tetragonal Mn₂CuGa (P4/nmm), compare: mixture by PBE → equilibrium volume V_0 (GGA-PBE) 12.76 Å³ per atom, formation energy (DFT-PBE) -0.045 eV/atom, highest PBE-calculated magnetic moment on any atom 3.06 Bohr magnetons